| formula | symmetry | system | theory | remark | result |
|---|---|---|---|---|---|
| TiW<sub>3</sub>Se<sub>4</sub>Te<sub>4</sub> | Pmm2, No. 25 | - | r2SCAN+rVV10 | - | mean density of states in a window of roughly ±0.4 eV centred on E<sub>F</sub> 0.350 states/eV per atom |
| In2Al5As6Bi | R3m | - | HSE06 | - | mean density of states in a window of roughly ±0.4 eV centred on E<sub>F</sub> 0.088 states/eV per atom |
| In<sub>3</sub>Ni<sub>3</sub>Rh<sub>3</sub>ScY<sub>2</sub> | Imm2, No. 44 | - | HSE12s | - | mean density of states in a window of roughly ±0.4 eV centred on E<sub>F</sub> 0.435 states/eV per atom |
| Mg<sub>3</sub>HfZr<sub>5</sub>N<sub>3</sub> (magnesium hafnium zirconium nitride) | Cm, No. 8 | - | HSE06 | - | mean density of states in a window of roughly ±0.4 eV centred on E<sub>F</sub> 0.427 states/eV per atom |
| Mg2HfZr7Zn2 | I4mm | +3% uniaxial strain along [001], other dimensions held | r2SCAN | - | mean density of states in a window of roughly ±0.4 eV centred on E<sub>F</sub> 0.806 states/eV per atom; strain energy E<sub>s</sub> 5.232 meV atom⁻¹; axial stress under uniaxial loading (tensile positive) 2.369 GPa |
| Mg6IrRh2Cu3 | C2/m | - | r2SCAN | - | mean density of states in a window of roughly ±0.4 eV centred on E<sub>F</sub> 0.319 states/eV per atom |
| Ga<sub>3</sub>N<sub>2</sub>Sb | Cm, No. 8 | - | r2SCAN | doubtful | mean density of states in a window of roughly ±0.4 eV centred on E<sub>F</sub> 0.143 states/eV per atom |
| ZrTiNbPd | Cmm2 | - | HSE06 | - | mean density of states in a window of roughly ±0.4 eV centred on E<sub>F</sub> 0.714 states/eV per atom |
| Ti<sub>2</sub>NbMo<sub>3</sub> intermetallic | Pm, No. 6 | - | r2SCAN | - | mean density of states in a window of roughly ±0.4 eV centred on E<sub>F</sub> 0.861 states/eV per atom |
| WMo<sub>2</sub>O<sub>8</sub> (tungsten molybdenum oxide) | P-3m1, No. 164 | ε<sub>biax</sub> = +3% in the (0001) plane, all other strains zero | HSE06 | - | mean density of states in a window of roughly ±0.4 eV centred on E<sub>F</sub> 0.237 states/eV per atom |
| YPdAuAg | F222 | - | r2SCAN | doubtful: it relaxed to a cell whose proportions differ from the given one's by over 8% | mean density of states in a window of roughly ±0.4 eV centred on E<sub>F</sub> 0.424 states/eV per atom |
| AgInSn intermetallic | Pmc2<sub>1</sub>, No. 26 | - | r2SCAN | - | mean density of states in a window of roughly ±0.4 eV centred on E<sub>F</sub> 0.366 states/eV per atom; intraband plasma frequency ω<sub>p</sub> (isotropic average) 6.108 eV; ⟨ρλ⟩ (orientational average) 13.76 10⁻¹⁶ Ω m² |
| TaVIr10 | C2/m | - | HSE06 | - | mean density of states in a window of roughly ±0.4 eV centred on E<sub>F</sub> 0.482 states/eV per atom; excess enthalpy over a mechanical mixture of Cmmm VIr<sub>5</sub> and Cmmm TaIr<sub>5</sub> 8.773 meV atom⁻¹ |
| Sc<sub>2</sub>TiZnN (scandium titanium zinc nitride) | P4/mmm, No. 123 | - | r2SCAN+D3(BJ) | - | mean density of states in a window of roughly ±0.4 eV centred on E<sub>F</sub> 0.488 states/eV per atom |
| MoTiGeC<sub>3</sub> | P3m1, No. 156 | - | PBEsol | - | mean density of states in a window of roughly ±0.4 eV centred on E<sub>F</sub> 0.189 states/eV per atom |
| BaSrFe<sub>2</sub>O<sub>6</sub> (barium strontium iron oxide) | Fm-3m, No. 225 | - | SCAN+rVV10 | - | mean density of states in a window of roughly ±0.4 eV centred on E<sub>F</sub> 0.171 states/eV per atom; near-E<sub>F</sub> spin polarization 15.45 %; highest spin magnetic moment among all atomic sites 3.405 μ_B; excess enthalpy over a mechanical mixture of Pm-3m BaFeO<sub>3</sub> and Pm-3m SrFeO<sub>3</sub> 10.88 meV atom⁻¹ |
| V<sub>3</sub>Mn<sub>6</sub>ZnCd<sub>2</sub> intermetallic | Cmmm, No. 65 | - | r2SCAN | doubtful | mean density of states in a window of roughly ±0.4 eV centred on E<sub>F</sub> 0.425 states/eV per atom; near-E<sub>F</sub> spin polarization 2.11 %; frequency of the highest optical mode at Γ in the computed cell 258.6 1/cm; highest spin magnetic moment among all atomic sites 3.735 μ_B; excess enthalpy over a mechanical mixture of P4/mmm VMn<sub>2</sub>Zn and P4/mmm VMn<sub>2</sub>Cd 17.46 meV atom⁻¹ |
| V<sub>2</sub>Ir<sub>3</sub>Al intermetallic | P4/mmm, No. 123 | - | r2SCAN | - | mean density of states in a window of roughly ±0.4 eV centred on E<sub>F</sub> 0.728 states/eV per atom |
| RuIrMn<sub>2</sub>Y<sub>2</sub>Ge<sub>4</sub> | C222, No. 21 | - | r2SCAN+rVV10 | - | mean density of states in a window of roughly ±0.4 eV centred on E<sub>F</sub> 0.367 states/eV per atom; near-E<sub>F</sub> spin polarization 35.34 %; highest spin magnetic moment among all atomic sites 3.390 μ_B |
| NbTa<sub>5</sub>C<sub>2</sub>N<sub>4</sub> | Amm2, No. 38 | - | r2SCAN | - | mean density of states in a window of roughly ±0.4 eV centred on E<sub>F</sub> 0.229 states/eV per atom |
| Sn<sub>2</sub>S<sub>2</sub>SeTe | Pm, No. 6 | - | optB88-vdW | - | mean density of states in a window of roughly ±0.4 eV centred on E<sub>F</sub> 0.180 states/eV per atom |
| LaMg<sub>2</sub>As<sub>2</sub> (lanthanum magnesium arsenide) | C2/m, No. 12 | - | r2SCAN | - | mean density of states in a window of roughly ±0.4 eV centred on E<sub>F</sub> 0.339 states/eV per atom |
| GaAl5N5P | P3m1 | +1% biaxial strain in the (0001) plane | HSE06 | - | mean density of states in a window of roughly ±0.4 eV centred on E<sub>F</sub> 0.048 states/eV per atom |
| Au<sub>3</sub>Sn<sub>2</sub>Pb intermetallic | R32, No. 155 | - | r2SCAN+rVV10 | - | mean density of states in a window of roughly ±0.4 eV centred on E<sub>F</sub> 0.341 states/eV per atom |
| W<sub>3</sub>V intermetallic | Fm-3m, No. 225 | - | LDA | - | mean density of states in a window of roughly ±0.4 eV centred on E<sub>F</sub> 0.463 states/eV per atom |
| Y3ScC2 | R-3m | - | HSE06 | - | mean density of states in a window of roughly ±0.4 eV centred on E<sub>F</sub> 0.512 states/eV per atom; Hill-averaged shear modulus G<sub>H</sub> 38.75 GPa; E<sub>VRH</sub> 98.64 GPa; elastic constant C<sub>11</sub> 176.5 GPa; elastic constant C<sub>12</sub> 48.63 GPa; elastic constant C<sub>13</sub> 24.47 GPa |
| LiNi2Au9 | P-3m1 | on the lattice of LiPd2Au9 | r2SCAN | doubtful: the average over energy may be far from the value at the Fermi level itself, and can even change the other way | mean density of states in a window of roughly ±0.4 eV centred on E<sub>F</sub> 0.648 states/eV per atom |
| B1 InN | - | - | LDA | - | mean density of states in a window of roughly ±0.4 eV centred on E<sub>F</sub> 0.164 states/eV per atom |
| YSi (yttrium silicide) | P2<sub>1</sub>/m, No. 11 | - | GAM | - | mean density of states in a window of roughly ±0.4 eV centred on E<sub>F</sub> 0.517 states/eV per atom |
| BaIn<sub>3</sub>Bi intermetallic | Fmm2, No. 42 | - | HSE06 | - | mean density of states in a window of roughly ±0.4 eV centred on E<sub>F</sub> 0.378 states/eV per atom |
| Sr3Ga2S6 | I4/mmm | - | LDA | - | mean density of states in a window of roughly ±0.4 eV centred on E<sub>F</sub> 0.166 states/eV per atom |
| SiSeSF<sub>5</sub> | Cm, No. 8 | - | LDA | - | mean density of states in a window of roughly ±0.4 eV centred on E<sub>F</sub> 0.155 states/eV per atom |